Within r2SCAN+rVV10, one HF molecule in compacted SiO2 glass (static, min.-energy site, 1 cell, d(center–nearest atom) = 2.47 Å in pristine glass, min. contact d(H···O) = 1.57 Å) (remark: the glass is a bond-switching model) is found to have a net AIM charge on the molecule of -0.04 e, a molecular bond length d of 0.963 Å, a maximum host-atom displacement of 0.13 Å and a deformation energy of the glass of 0.12 eV.